Calculated properties

compound & system & method & remark & result \\
\hline
wurtzite AlN with 16.7% Mg and 16.7% Hf on the cation sublattice & (0001) film at +3% biaxial strain, one quasi-random Al32Mg8Hf8N48 cell & r2SCAN+rVV10 & - & mean Z*⊥(Al), perpendicular to c 2.62 e; average Born effective charge of Al along the c axis 2.82 e; mean Z*⊥(Mg), perpendicular to c 1.83 e; average Born effective charge of Mg along the c axis 2.07 e; mean Z*⊥(Hf), perpendicular to c 3.55 e; average Born effective charge of Hf along the c axis 4.31 e \\
HBr adsorbed on hydroxylated α-Al2O3(0001), with 15.3 bridging OH per nm² & coverage 0.73 per nm², reacted: split into Br (unbound) and H (on O), 1 Br-H bond opened & HSE06-D3//r2SCAN+rVV10 & not checked against measurements; other products may be lower & reaction energy for chemisorption from the gas, with reaction at the surface (negative = exothermic) -1.26 eV \\